Computed values

When ordered Hf0.5Ti0.5Ni4 (space group P4/m) is calculated with DFT (r2SCAN), the bulk modulus is 203 GPa.
We ran DFT (r2SCAN) on CsPbIBr2 (space group Cmc21) and found that its bulk modulus is 16 GPa.
We ran DFT (PBEsol) on Pd8AuZn2 (space group C2/m) and found that its bulk modulus is 186 GPa.
When Ag2Ga2GeO6 (space group C2/m) is calculated with DFT (r2SCAN), the bulk modulus is 127 GPa.
When Cr2NiB2 (space group Immm) is calculated with DFT (PBEsol), the bulk modulus is 305 GPa.
When Sr2IrN2 (space group I4/mmm) is calculated with PET-MAD-S 1.6 (machine-learned potential), the bulk modulus is 73 GPa.
We ran DFT (PBEsol) on Mg4La2NiAu (space group Amm2) and found that its bulk modulus is 57 GPa.
When Fe3PdNi6 (space group P21/m) is calculated with DFT (PBEsol), the bulk modulus is 214 GPa.
We ran DFT (PBEsol) on HgGeSb2 (space group I-42d) and found that its bulk modulus is 48 GPa.
When Ag4PdSn (space group C2) is calculated with PET-MAD-S 1.6 (machine-learned potential), the bulk modulus is 96 GPa.
When Sr2IrPtSn4 (space group Amm2) is calculated with DFT (r2SCAN), the bulk modulus is 64 GPa.
We ran DFT (PBEsol) on La2Pt3HfGe4 (space group P-4m2) and found that its bulk modulus is 130 GPa.
We ran PET-OMat-S (machine-learned potential) on Ti2Pt3Cu3 (space group R32) and found that its bulk modulus is 162 GPa.
When MoRu2Co (space group P-6m2) is calculated with DFT (PBEsol), the bulk modulus is 287 GPa.
We ran PET-OMAD-S+D3(BJ) (machine-learned potential) on LiVSe2 (space group R3m) and found that its bulk modulus is 79 GPa.
We ran MACE-MPA-0 (machine-learned potential) on ordered Ti3Mo0.5W0.5Fe2 (space group I4/mmm) and found that its bulk modulus is 181 GPa.
When ordered Ag2HgGeTe0.5S1.5Se2 (space group P1) is calculated with PET-OMat-S+D3(BJ) (machine-learned potential), the bulk modulus is 45 GPa.
When ordered ScHf0.25Zr0.75IrCo (space group P-43m) is calculated with PET-OMat-S (machine-learned potential), the bulk modulus is 149 GPa.
We ran PET-OMat-S (machine-learned potential) on CrRu5 (space group Cm) and found that its bulk modulus is 277 GPa.
We ran PET-OMat-S (machine-learned potential) on Mg6Ga5N (space group R-3c) and found that its bulk modulus is 47 GPa.
We ran hybrid DFT (HSE06) on Li2CdSiSe4 (space group I-42m) and found that its bulk modulus is 38 GPa.
When BaInP (space group P4/nmm) is calculated with DFT (PBEsol), the bulk modulus is 35 GPa.
We ran DFT (PBEsol) on Ti6AuAs2 (space group P-62m) and found that its bulk modulus is 148 GPa.
When Mo3Cr (space group P4/mmm) is calculated with DFT (PBEsol), the bulk modulus is 276 GPa.